{"compound": "SnTaSe4", "space_group": "P2/m", "system": "2D sheet, 1-layer", "method": "PBE+D3(BJ)", "energy of formation [eV/atom]": -0.42}